antifluorite dimagnesium plumbide was studied in r2SCAN meta-GGA, where its average on-site IFC (Mg) equals 54 N/m and its average on-site IFC (Pb) equals 90 N/m.